AuPtCaSr (space group #216)
functional: PET-MAD-S 1.6 (machine-learned potential)
remark: without LO-TO splitting
highest phonon wavenumber at q = 0 (without LO–TO splitting): 179 cm⁻¹

SnInAgTa (space group #47)
functional: PBEsol
remark: without LO-TO splitting
highest phonon wavenumber at q = 0 (without LO–TO splitting): 183 cm⁻¹

NiV$_{5}$ (space group #65), on the lattice of V5Pt
functional: SevenNet-l3i5 (machine-learned potential)
remark: without LO-TO splitting
highest phonon wavenumber at q = 0 (without LO–TO splitting): 210 cm⁻¹

Zr$_{2}$N (space group #136)
functional: PBEsol
remark: without LO-TO splitting
highest phonon wavenumber at q = 0 (without LO–TO splitting): 554 cm⁻¹

TiAg$_{3}$LiSe$_{4}$ (space group #215)
functional: r2SCAN
remark: without LO-TO splitting
highest phonon wavenumber at q = 0 (without LO–TO splitting): 291 cm⁻¹

V4Mo (space group R-3m), at 4 GPa
functional: HSE06
remark: doubtful: the k-mesh, or the interpolation on it, may be too coarse; without LO-TO splitting
highest phonon wavenumber at q = 0 (without LO–TO splitting): 275 cm⁻¹

Lu3GaAlN5 (space group I4mm)
functional: PET-OMat-S (machine-learned potential)
remark: without LO-TO splitting
highest phonon wavenumber at q = 0 (without LO–TO splitting): 751 cm⁻¹

Li$_{4}$H$_{2}$O$_{2}$BrCl (space group #6)
functional: PBEsol
remark: without LO-TO splitting
highest phonon wavenumber at q = 0 (without LO–TO splitting): 3571 cm⁻¹

LuAlTa2O8 (space group Imm2)
functional: PBEsol
remark: without LO-TO splitting
highest phonon wavenumber at q = 0 (without LO–TO splitting): 849 cm⁻¹

Cu$_{2}$Mg$_{2}$Cd (space group #139)
functional: MACE-MPA-0 (machine-learned potential)
remark: without LO-TO splitting
highest phonon wavenumber at q = 0 (without LO–TO splitting): 320 cm⁻¹

AlBNAs (space group Pmm2), on the lattice of AlBNP
functional: PET-MAD-S 1.6 (machine-learned potential)
remark: doubtful: it relaxed to a cell whose proportions differ from the given one's by over 8%; without LO-TO splitting
highest phonon wavenumber at q = 0 (without LO–TO splitting): 840 cm⁻¹

HgRb$_{2}$O$_{2}$ (space group #139)
functional: PBEsol
remark: without LO-TO splitting
highest phonon wavenumber at q = 0 (without LO–TO splitting): 614 cm⁻¹

ordered In$_{0.75}$Al$_{0.25}$P$_{0.75}$As$_{0.25}$ (space group #25)
functional: PET-OMat-S (machine-learned potential)
remark: without LO-TO splitting
highest phonon wavenumber at q = 0 (without LO–TO splitting): 379 cm⁻¹

Sc2TiGeN (space group P4/mmm)
functional: PET-OMat-S (machine-learned potential)
remark: without LO-TO splitting
highest phonon wavenumber at q = 0 (without LO–TO splitting): 590 cm⁻¹

SbNO (space group #9), -0.5% biaxial strain in the (001) plane
functional: PBEsol
remark: without LO-TO splitting
highest phonon wavenumber at q = 0 (without LO–TO splitting): 842 cm⁻¹

rock-salt TiC (space group Fm-3m), -1.5% uniaxial strain along [001]
functional: GFN1-xTB (tight binding)
remark: without LO-TO splitting
highest phonon wavenumber at q = 0 (without LO–TO splitting): 430 cm⁻¹

AlPSnS (space group #156)
functional: PET-OMat-S+D3(BJ) (machine-learned potential)
remark: without LO-TO splitting
highest phonon wavenumber at q = 0 (without LO–TO splitting): 396 cm⁻¹

Bi$_{2}$O$_{2}$Se (space group #139), +1% uniaxial strain along [001]
functional: r2SCAN
remark: without LO-TO splitting
highest phonon wavenumber at q = 0 (without LO–TO splitting): 434 cm⁻¹

AgTeO$_{3}$ (space group #11)
functional: r2SCAN
remark: without LO-TO splitting
highest phonon wavenumber at q = 0 (without LO–TO splitting): 760 cm⁻¹

ordered Cd$_{0.625}$Hg$_{0.375}$S (space group #156), -3% biaxial strain in the (0001) plane, other dimensions held
functional: Stillinger-Weber (force field)
remark: without LO-TO splitting
highest phonon wavenumber at q = 0 (without LO–TO splitting): 399 cm⁻¹

WReSe$_{2}$Te$_{2}$ (space group #156)
functional: r2SCAN+rVV10
remark: without LO-TO splitting
highest phonon wavenumber at q = 0 (without LO–TO splitting): 278 cm⁻¹

ZrGe (space group Cmcm), -1.5% biaxial strain in the (001) plane
functional: PBEsol
remark: without LO-TO splitting
highest phonon wavenumber at q = 0 (without LO–TO splitting): 260 cm⁻¹

HfMo2O8 (space group P-3m1), -1.2% biaxial strain in the (0001) plane
functional: HSE06+D3
remark: without LO-TO splitting
highest phonon wavenumber at q = 0 (without LO–TO splitting): 1065 cm⁻¹

BiZn$_{2}$Ba$_{2}$SbF$_{2}$ (space group #99)
functional: PET-MAD-S 1.6 (machine-learned potential)
remark: without LO-TO splitting
highest phonon wavenumber at q = 0 (without LO–TO splitting): 238 cm⁻¹